## α-alumina, C substituting for Al neighboring Hf substituting for Al, charge +1, spin 1/2, about C3 symmetry, nucleus: O with 2 Al at 1.77 to 1.80 Å and 1 Hf at 1.99 Å, 2.65 Å from the atom with the most spin, mean of 3 alike
HSE06 results
remark: this charge is never the stable one
integrated p spin density inside the atomic PAW sphere: 0.012 electrons